formula	symmetry	case	functional	remark	result
Ni3Zn3Ga	R-3m, #166	mercury substitutional on gallium, 1 out of 4	DFT (r2SCAN)	-	substitutional energy 1.10 eV
La2HfRh4Ge3	P-4m2	neutral Rh vacancy (site 2 of 3), 30-atom cell, from the pure elements	vdW-DF2	doubtful: it includes the strain energy of another functional's geometry	ΔE_f 1.17 eV
InN (10-10)	-	film thickness 12.3 Å	DFT (PBEsol)	-	IP 5.19 eV
Zr2CrZn (110)	P4/mmm, #123	film thickness 9.2 Å	DFT (r2SCAN)	-	DOS near E_F (about ±0.2 eV) 0.715 states/eV per atom; degree of spin polarisation around E_F -48.84 %; largest on-site spin moment 3.386 μB
Nb4SiBi2 (101)	I4/mcm, #140	film thickness 11.1 Å	rev-vdW-DF2	-	E_vac − E_F 4.23 eV
CaLa2Ag5Au	Amm2	-	hybrid DFT (HSE06)	-	formation enthalpy -0.36 eV/atom
SrCuInSe3	P2_1/m, #11	neutral copper monovacancy, 24-atom simulation cell	DFT (r2SCAN)	-	average outward movement of the atoms coordinating the defect site -0.017 Å; maximum displacement of a host atom from its unrelaxed position 0.168 Å
Ni3Si	Pm-3m	Re substituting for Si, 1 in 8	DFT-LDA	-	DOS near E_F (about ±0.4 eV) 0.639 states/eV per atom
BaIr2	P4332	(001) surface, 10.0 Å film	r²SCAN+SOC	-	E_vac − E_F 3.33 eV
K2Sr2STe2	Immm, #71	-	DFT-LDA	doubtful: it includes the strain energy of another functional's geometry	formation enthalpy -1.44 eV/atom
AlVO4 (110)	Cmcm, #63	film thickness 9.1 Å	hybrid DFT (HSE06)	-	IP 8.92 eV
Ti4CoAg3	P4/mmm	-	r²SCAN+rVV10	-	total magnetic moment per atom 0.53 μB per atom
Ga6NP2As3	C2	neutral As interstitial, 36-atom cell	GAM	doubtful	total spin magnetic moment of the cell 0.351 μB; largest on-site spin moment 0.089 μB
L12 Ni3Ge	Pm-3m, #221	-	AM05	-	DOS near E_F (about ±0.4 eV) 0.685 states/eV per atom
Rb2PtH6 (110)	Fm-3m, #225	film thickness 11.9 Å	hybrid DFT (HSE06)	-	calculated energy gap 5.02 eV
Ti2TlInSn2	Pm	-	PET-OMat-S (machine-learned potential)	-	atomic volume 21.6 Å3/atom
Ti4Pt3NiGe4	R3m, #160	cobalt substitutional on nickel, 1 out of 4	hybrid DFT (HSE06)	doubtful: the k-mesh, or the interpolation on it, may be too coarse	calculated width of the largest electronic gap close to E_F 1.178 eV
BaSn2O3	Pca21	As substituting for O (site 2 of 3), 1 in 12	SCAN	doubtful: it includes the strain energy of another functional's geometry	substitutional energy 4.46 eV
MgCdGa7	Imm2, #44	-	hybrid DFT (HSE06)	-	DOS near E_F (about ±0.4 eV) 0.330 states/eV per atom; ΔH_mix relative to MgCd8 (I4/mmm) and MgGa8 (I4/mmm) 11.34 meV per atom
AgIn8 (100)	I4/mmm, #139	film thickness 9.8 Å	hybrid DFT (HSE06)	-	calculated energy gap 0.00 eV
Sr2AgZn4Ga3	C222	Hg substituting for Ga (5-fold site), 1 in 9	AM05	-	DOS near E_F (about ±0.4 eV) 0.402 states/eV per atom
TiCu2	Fd-3m	-	r²SCAN+rVV10	-	DOS near E_F (about ±0.4 eV) 0.816 states/eV per atom; degree of spin polarisation around E_F 21.11 %; largest on-site spin moment 1.403 μB
Y5Si3	P63/mcm	Ga substituting for Si, 1 in 12	DFT (r2SCAN)	-	lattice constant a 8.461 Å; unit cell dimension c 6.427 Å; mean distance between the dopant and its 11 nearest neighbours 3.222 Å; change in average atomic volume 0.560 %
CrPS3Te	C2/m, #12	2D slab, 1-layer-thick film	rVV10	doubtful	harmonic average of the effective mass of holes over crystal directions 3.135 m₀